At the PBE0 level, the C–C complex (CAl–CAl) in alpha-Al$_2$O$_3$ (remark: the host may rearrange around C_Al–C_Al(0); C_Al–C_Al(0) may not be converged) shows a binding energy (positive if they attract) (C_Al(0) + C_Al(0) → C_Al–C_Al(0)) of 5.31 eV.

According to HSE06, the La–Mg complex (LaHf–MgHf) in ferroelectric orthorhombic HfO$_2$ (remark: the host may rearrange around La_Hf–Mg_Hf(+2); the host may rearrange around La_Hf(+1); the host may rearrange around Mg_Hf(+1)) has a binding energy (positive if they attract) (La_Hf(+1) + Mg_Hf(+1) → La_Hf–Mg_Hf(+2)) of 0.83 eV.

At the r2SCAN level, the O–O complex (O$_{\mathrm{i}}$–O$_{\mathrm{i}}$) in alpha-quartz SiO$_2$ (#154) (remark: O_i–O_i(-3) is lower with its parts further apart; O_i–O_i(-3) may not be converged) shows a binding energy (positive if they attract) (O_i(-2) + O_i(-1) → O_i–O_i(-3)) of -1.64 eV.

According to r2SCAN, the Al–Ga complex (AlSi–GaSi) in Si has a binding energy (positive if they attract) (Al_Si(-1) + Ga_Si(-1) → Al_Si–Ga_Si(-2)) of -0.64 eV.

According to r2SCAN, the C–S complex (CP–SP) in InP has a binding energy (positive if they attract) (C_P(-1) + S_P(+1) → C_P–S_P(0)) of 0.30 eV.

At the HSE06 level, the Al–Li complex (AlZn–LiZn) in InGaZnO$_4$ (#10) (compositionally ordered alloy) shows a binding energy (positive if they attract) (Fermi level at the valence band's top) of -0.10 eV, a binding energy (positive if they attract) (Fermi level at mid-gap) of 0.47 eV, a binding energy (positive if they attract) (Fermi level at the conduction band's bottom) of 0.47 eV and a binding energy (positive if they attract) (between neutral defects) of 2.86 eV.

At the PBE0 level, the Ca–F complex (CaGa–FO) in monoclinic Ga$_2$O$_3$ shows a binding energy (positive if they attract) (Ca_Ga(0) + F_O(+1) → Ca_Ga–F_O(+1)) of 0.53 eV and a binding energy (positive if they attract) (Ca_Ga(-1) + F_O(+1) → Ca_Ga–F_O(0)) of 0.85 eV.

According to r2SCAN, the B–Ge complex (BC–GeSi) in 4H-SiC has a binding energy (positive if they attract) (B_C(+1) + Ge_Si(0) → B_C–Ge_Si(+1)) of 0.20 eV, a binding energy (positive if they attract) (B_C(0) + Ge_Si(0) → B_C–Ge_Si(0)) of 0.19 eV and a binding energy (positive if they attract) (B_C(-1) + Ge_Si(0) → B_C–Ge_Si(-1)) of 0.17 eV.

At the HSE06 level, the Ti–vacancy complex (TiHf–VSi) in hafnon (HfSiO$_4$) (remark: the host may rearrange around Ti_Hf–v_Si(+1); a lower state of Ti_Hf–v_Si(+1) may be missing; Ti_Hf–v_Si can rearrange into a lower defect; v_Si(0) can rearrange into a lower defect; v_Si can rearrange into a lower defect) shows a binding energy (positive if they attract) (Ti_Hf(+1) + v_Si(0) → Ti_Hf–v_Si(+1)) of 2.99 eV.

According to HSE06, the C–Mg complex (CO–MgIn) in bixbyite In$_2$O$_3$ (#206) (remark: C_O–Mg_In(+5) may not be converged; C_O(+6) may not be converged) has a binding energy (positive if they attract) (Fermi level at mid-gap) of 3.41 eV.

At the HSE06 level, the Be–Se complex (BeGa–SeAs) in GaAs shows a binding energy (positive if they attract) (Fermi level at the valence band's top) of 0.44 eV, a binding energy (positive if they attract) (Fermi level at mid-gap) of 0.44 eV, a binding energy (positive if they attract) (Fermi level at the conduction band's bottom) of 0.44 eV and a binding energy (positive if they attract) (between neutral defects) of 1.79 eV.

According to HSE06, the Mg–Ti complex (MgZr–TiZr) in monoclinic ZrO$_2$ (#14) has a binding energy (positive if they attract) (Mg_Zr(0) + Ti_Zr(0) → Mg_Zr–Ti_Zr(0)) of 0.22 eV, a binding energy (positive if they attract) (Mg_Zr(-2) + Ti_Zr(0) → Mg_Zr–Ti_Zr(-2)) of 0.23 eV and a binding energy (positive if they attract) (Mg_Zr(-2) + Ti_Zr(-1) → Mg_Zr–Ti_Zr(-3)) of -0.31 eV.

At the r2SCAN level, the C–Zn complex (CN–ZnAl) in AlN shows a binding energy (positive if they attract) (C_N(0) + Zn_Al(0) → C_N–Zn_Al(0)) of 1.03 eV, a binding energy (positive if they attract) (C_N(0) + Zn_Al(-1) → C_N–Zn_Al(-1)) of 0.58 eV and a binding energy (positive if they attract) (C_N(-1) + Zn_Al(-1) → C_N–Zn_Al(-2)) of -0.68 eV.

At the HSE06 level, Al on Ge's site next to S on Ge's site in diamond-cubic Ge (Fd-3m) shows a binding energy (positive if they attract) (Fermi level at the valence band's top) of 1.17 eV, a binding energy (positive if they attract) (Fermi level at mid-gap) of 1.08 eV, a binding energy (positive if they attract) (Fermi level at the conduction band's bottom) of 0.77 eV and a binding energy (positive if they attract) (between neutral defects) of 1.38 eV.

At the HSE06 level, the Ag–N complex (AgZn–NO) in ZnO shows a binding energy (positive if they attract) (Fermi level at mid-gap) of 0.75 eV, a binding energy (positive if they attract) (Fermi level at the conduction band's bottom) of -0.40 eV and a binding energy (positive if they attract) (between neutral defects) of 0.87 eV.

At the HSE06 level, Mg on Sc's site next to N on O's site in cubic Sc2O3 (Ia-3) (remark: Mg_Sc–N_O(+4) can rearrange into a lower defect; the host may rearrange around Mg_Sc–N_O(+4); the host may rearrange around Mg_Sc(+1)) shows a binding energy (positive if they attract) (Fermi level at the host's own trapped hole's level) of 1.22 eV.